Simulation summary

At the HSE06 level, a Ti substitutional on Ta in orthorhombic ditantalum pentoxide in Pbam (site fraction 1/8) (remark: doubtful) shows a cell spin magnetic moment of 0.000 μB and a maximum local spin moment of 0.001 μB.

According to PBEsol+U, a Mo substitutional on vanadium in orthorhombic chromium(III) vanadate (25% Mo doping) has a cell spin magnetic moment of 13 μB and a maximum local spin moment of 3.034 μB.

At the WC level, a vanadium substitutional on Ti in monoclinic zirconium titanate in P21 (site fraction 1/4) shows a cell spin magnetic moment of 1 μB and a maximum local spin moment of 0.954 μB.

At the PBE level, a Sb substitutional on Te (4-fold site) in tetragonal B2Te5 in I4/m (site fraction 1/20) (remark: doubtful: the moment doesn't fit the electron count, so bands are partly filled on this k-mesh) shows a cell spin magnetic moment of 0.834 μB and a maximum local spin moment of 0.284 μB.

At the r²SCAN+D3(BJ) level, a neutral Al-on-As antisite in orthorhombic Al3PAs2 in Imm2 (calculated in a cell of 30 atoms) (remark: doubtful) shows a cell spin magnetic moment of 2 μB.

According to PBE, a C substitutional on N (site 2 of 8) in monoclinic Sn3GeSi2N8 in Pm (12.5% C doping) (remark: doubtful) has a cell spin magnetic moment of 0.111 μB and a maximum local spin moment of 0.120 μB.

According to PBE, a neutral V interstitial in TiVO3 in R-3 (40-atom cell) (remark: not the ground state; doubtful: the moment doesn't fit the electron count, so bands are partly filled on this k-mesh) has a cell spin magnetic moment of 13.14 μB and a maximum local spin moment of 1.645 μB.

According to r²SCAN, a Ga substitutional on Sn (4-fold site) in tetragonal tritin tetranitride in I41/amd (site fraction 1/12) (remark: doubtful: the run may have ended in a false, metastable or unconverged electronic or spin state) has a cell spin magnetic moment of 0.013 μB and a maximum local spin moment of 0.001 μB.

At the PBE+rVV10L level, a Cl substitutional on Se (site 3 of 4) in trigonal InGa3Se4 in P3m1 (site fraction 1/16) (remark: doubtful: the moment doesn't fit the electron count, so bands are partly filled on this k-mesh) shows a cell spin magnetic moment of 0.556 μB and a maximum local spin moment of 0.044 μB.

According to PBE, a Sn substitutional on Ga (site 2 of 2) in defect chalcopyrite mercury selenogallate (site fraction 1/10) has a cell spin magnetic moment of 0.926 μB and a maximum local spin moment of 0.164 μB.

At the PBE+D3 level, a neutral N vacancy defect (site 1 of 2) in beta-trigermanium tetranitride in P63/m (calculated in a cell of 28 atoms) (remark: doubtful) shows a cell spin magnetic moment of 0.426 μB and a maximum local spin moment of 0.050 μB.

According to PBEsol, an Ag substitutional on Si in stishovite (silicon(IV) oxide) (site fraction 1/8) (remark: doubtful) has a cell spin magnetic moment of 0.500 μB and a maximum local spin moment of 0.187 μB.

According to PBE, Bi substituting for Ti in TiSiO4 in F-43m (1 in 4) has a cell spin magnetic moment of 1 μB and a maximum local spin moment of 0.242 μB.

At the PBEsol level, a neutral Zn-on-Sn antisite (site 2 of 2) in rhombohedral MgZnSn2O6 in R3 (calculated in a cell of 40 atoms) shows a cell spin magnetic moment of 2 μB and a maximum local spin moment of 0.189 μB.

At the PBE level, a C substitutional on N (site 3 of 4) in α-trisilicon tetranitride (site fraction 1/16) shows a cell spin magnetic moment of 1 μB and a maximum local spin moment of 0.376 μB.

According to PBEsol, an Al substitutional on W in tetragonal WSiO4 in I-4m2 (site fraction 1/4) has a cell spin magnetic moment of 1 μB and a maximum local spin moment of 0.634 μB.